We ran r²SCAN with HSE06 band edges on Li on a Ge(001) substrate and found that its electron barrier is 0.103 eV and its hole barrier is 0.549 eV.